First-principles data

Hf2 Ni2 Si3 (100) (space group C2/m, No. 12), NM calculation by r2SCAN => vacuum work function 4.98 eV
Ga3 Ge1 Rh1 Y1 (100) (space group Cmcm, No. 63) by r2SCAN => vacuum work function 4.25 eV
C4 Ca1 Cr4 (110) (space group I4/m, No. 87) by r2SCAN => vacuum work function 2.07 eV
Ta3Nb2 (space group I4/mmm), (110) surface by r2SCAN => vacuum work function 4.71 eV